When the Ta-Ir compound Ta3Ir5 (Amm2) is calculated with r2SCAN meta-GGA, the longest distance from Ir to its first shell of neighbours is 2.891 Å.
When the Sr-Ir-Cd compound Sr2IrCd (Cm) (+2.25% biaxial strain in the (001) plane) is calculated with DFT (PBEsol), the longest distance from Ir to its first shell of neighbours is 2.707 Å and the strain normal to the (001) plane is -3.166 %.
When the Mn-Ir compound MnIr2 (Cmmm) is calculated with r2SCAN meta-GGA, the longest distance from Ir to its first shell of neighbours is 2.746 Å.
When the Zr-Co-Ir-In compound Zr2CoIr3In2 (C222) (+1% biaxial strain in the (010) plane) is calculated with r2SCAN meta-GGA, the longest distance from Ir to its first shell of neighbours is 3.083 Å and the strain normal to the (010) plane is -1.109 %.
We ran r2SCAN meta-GGA on B19 MoIr (Pmma) (-2% uniaxial strain along [001]) and found that its longest distance from Ir to its first shell of neighbours is 2.776 Å and its mean transverse strain is 0.487 %.
We ran r2SCAN meta-GGA on the Re-Ir compound ReIr5 (Cmmm) (+3% biaxial strain in the (001) plane) and found that its longest distance from Ir to its first shell of neighbours is 2.924 Å and its strain normal to the (001) plane is -2.337 %.